Computed values

1. CsSbF4 in C2, on the lattice of CsAsF4: DD-r2SCANH calculated smallest direct gap 7.889 eV
2. V2Mn3CoGe2 in R3m, No. 160, same cell size and shape as V2Mn3CoSn2: HSE06 (remark: doubtful) calculated smallest direct gap 1.371 eV